Computed values

amorphous HfO2 with 6.7 OH per nm², reaction O-H* + Hf(OtBu)4 → O-Hf(OtBu)3* + tBuOH (Hf(OtBu)4 = tetrakis(tert-butoxo)hafnium) at a full inhibitor layer of trimethoxy(propyl)silane (bound by Si(nPr)(OMe)3 + H* → SiC5H13O2* + CH4O; 2.5 per nm²), less one molecule per cell,, 1.19 nm² cell, gas at 10 Pa by transition-state theory on r2SCAN+rVV10 (remark: not checked against measurements; crowded by its periodic images; from a constrained structure, not a true saddle; one patch of a glass that a learned potential made; the top may be a constrained point on the way into the layer; with estimated vibrations) → Arrhenius activation energy of the reaction from the adsorbed state (250 °C) 1.09 eV, log10 of the prefactor of the reaction from the adsorbed state in s⁻¹ (250 °C) 8.8, log10 of the rate constant of the reaction from the adsorbed state in s⁻¹ (250 °C) -1.7
clean W(110), reaction MoOF4 → MoF4* + O* at a full inhibitor layer of acetylacetone (enol) (bound by Hacac → C5H7O2* + ½ H2; 2.7 per nm²), less one molecule per cell,, 10 Pa gas pressure, 1.48 nm² cell by transition-state theory on rev-vdW-DF2//r2SCAN+rVV10 (remark: not checked against measurements; its electronic state is in doubt; with estimated vibrations) → Arrhenius activation energy of the reaction from the adsorbed state (400 °C) 0.36 eV, log10 of the rate constant of the reaction from the adsorbed state in s⁻¹ (400 °C) 10.6, log10 of the reverse rate constant in s⁻¹ (400 °C) 6.2, log10 of the reaction probability per collision (400 °C) 0.0
a-SiO$_2$ with a surface OH coverage of 4.1 per nm², reaction O-H* + CoCp2 → O-Co(C5H5)* + CpH (CoCp2 = bis(cyclopentadienyl)cobalt) at a full inhibitor layer of (dimethylamino)trimethylsilane (bound by SiMe3(NMe2) + H* → SiC3H9* + C2H7N; 2.8 per nm²), 10 Pa gas pressure, 1.45 nm² cell by transition-state theory on r2SCAN+rVV10 (remark: not checked against measurements; a higher saddle may lie on the way; from a constrained structure, not a true saddle; one patch of a glass that a learned potential made; the slab has a lower form; with estimated vibrations) → Arrhenius activation energy of the reaction from the adsorbed state (250 °C) 2.84 eV, log10 of the prefactor of the reaction from the adsorbed state in s⁻¹ (250 °C) 11.2, log10 of the rate constant of the reaction from the adsorbed state in s⁻¹ (250 °C) -16.1, log10 of the reaction probability per collision (250 °C) -28.4
amorphous Al2O3 with 7.2 OH per nm², reaction [C6H6N]* + WCl5 → Cl* + [C6H6N]WCl4 at a full inhibitor layer of aniline (bound by aniline + OH* → C6H6N* + H2O; 4.5 per nm²), 1.11 nm² cell, gas at 10 Pa by transition-state theory on HSE06-D3(BJ)//r2SCAN+rVV10 (remark: not checked against measurements; its electronic state is in doubt; one patch of a glass that a learned potential made; the slab has a lower form; the top may be a constrained point on the way into the layer; with estimated vibrations) → Arrhenius activation energy of the reaction from the adsorbed state (400 °C) 2.45 eV, log10 of the rate constant of the reaction from the adsorbed state in s⁻¹ (400 °C) -6.5
amorphous Ta2O5 with 4.7 OH per nm², reaction O-H* + Ru(tmm)(CO)3 → O-Ru(CO)3(tmm·H)* (Ru(tmm)(CO)3 = tricarbonyl(trimethylenemethane)ruthenium) at a full inhibitor layer of aniline (bound by aniline + OH* → C6H6N* + H2O; 3.9 per nm²), less one molecule per cell,, 1.27 nm² cell, gas at 10 Pa by transition-state theory on ωB97M-V//r2SCAN+rVV10 (remark: not checked against measurements; one patch of a glass that a learned potential made; the slab has a lower form; with estimated vibrations) → Arrhenius activation energy of the reaction from the adsorbed state (250 °C) 1.20 eV, log10 of the rate constant of the reaction from the adsorbed state in s⁻¹ (250 °C) 0.6, log10 of the reverse rate constant in s⁻¹ (250 °C) 0.5, log10 of the forward rate per site in s⁻¹, ignoring the reverse reaction (250 °C) -6.9
clean Cu(111), reaction Hf(NO3)4 → HfN4O12* (with its ring open) at a full inhibitor layer of butanethiol (bound by BuSH → C4H9S* + ½ H2; 6.1 per nm²), 10 Pa gas pressure, 1.48 nm² cell by transition-state theory on r2SCAN+rVV10 (remark: not checked against measurements; a higher saddle may lie on the way; a surface atom is drawn up, over an unknown barrier; an unconfirmed saddle; with estimated vibrations) → Arrhenius activation energy of the reaction from the adsorbed state (250 °C) 2.78 eV, log10 of the prefactor of the reaction from the adsorbed state in s⁻¹ (250 °C) 13.0, log10 of the rate constant of the reaction from the adsorbed state in s⁻¹ (250 °C) -13.8, log10 of the reaction probability per collision (250 °C) -26.1
OH-covered Cu$_2$O(100) (5.6 bridging OH per nm²), a model for native Cu oxide, reaction CoCp(CO)2 → Co(C5H5)(CO)* + CO (CoCp(CO)2 = dicarbonyl(cyclopentadienyl)cobalt), 10 Pa gas pressure, 1.43 nm² cell by transition-state theory on HSE06-D3(BJ)//r2SCAN+rVV10 (remark: r2SCAN+rVV10 missed its lab check on sticking probabilities; a structure isn't fully relaxed) → Arrhenius activation energy of the reaction from the adsorbed state (250 °C) 1.37 eV, log10 of the rate constant of the reaction from the adsorbed state in s⁻¹ (250 °C) -1.2, log10 of the reverse rate constant in s⁻¹ (250 °C) 10.5, log10 of the reaction probability per collision (250 °C) -11.2
amorphous Si3N4 with 4.3 NH2 and 4.3 NH per nm², reaction [C5H7O2]* + Hf(MeCp)2Me2 → Me* + [C5H7O2]Hf(MeCp)2Me (Hf(MeCp)2Me2 = dimethylbis(methylcyclopentadienyl)hafnium) at a full inhibitor layer of acetylacetone (enol) (bound by Hacac + NH2* → C5H7O2* + NH3; 3.4 per nm²), 1.16 nm² cell, gas at 10 Pa by transition-state theory on r2SCAN+rVV10 (remark: not checked against measurements; from a constrained structure, not a true saddle; its edge-sharing tetrahedra may be unusually reactive; one patch of a glass that a learned potential made; the slab has a lower form; with estimated vibrations) → Arrhenius activation energy of the reaction from the adsorbed state (250 °C) 4.28 eV, log10 of the prefactor of the reaction from the adsorbed state in s⁻¹ (250 °C) 11.3, log10 of the rate constant of the reaction from the adsorbed state in s⁻¹ (250 °C) -30.0, log10 of the reaction probability per collision (250 °C) -42.0